Simulation summary

Task: estimate the r²SCAN+D3(BJ) result for a (100)-oriented film of AlNaSi (ca. 8 Å thick).
Answer: calculated electronic band gap 0.20 eV

Task: estimate the PBE+D3(BJ) result for a sheet of SnSSe (space group Pm) (1 layer) (remark: doubtful).
Answer: conduction-band effective mass 0.35 m_e

Task: estimate the LDA result for Al3InN6Sc2 (space group #157) (remark: doubtful: it includes the strain energy of another functional's geometry).
Answer: enthalpy of formation -1.50 eV/atom

Task: estimate the r2SCAN result for a neutral V_H center (site 2 of 2) in wurtzite FH4N (36-atom supercell, elemental reference states).
Answer: ΔEf 3.10 eV

Task: estimate the PBE result for a Ge_Sb center (next to 1 Al and 3 Ga) in Al2Ga2InSb5 (space group #160) (1 of 20 replaced).
Answer: ΔE_sub 0.65 eV

Q: What does PBEsol give for the (010) surface of SnSi5 (space group Imm2) (11.9 Å film, hydrogen-capped)?
A: The electron affinity is 3.76 eV.

Q: What does PBEsol give for a 2D form of Cu3O4Sn?
A: The density of electronic states g(E) within roughly 0.4 eV on either side of the Fermi level is 0.440 states/eV per atom.

Task: estimate the PBEsol result for a (101) slab of L10 FeNi (space group #123) (film thickness 10.3 Å).
Answer: density of electronic states g(E) within roughly 0.2 eV on either side of the Fermi level 0.903 states/eV per atom, spin polarisation near the Fermi level -61.40 % and maximum atom-resolved spin moment 2.818 μB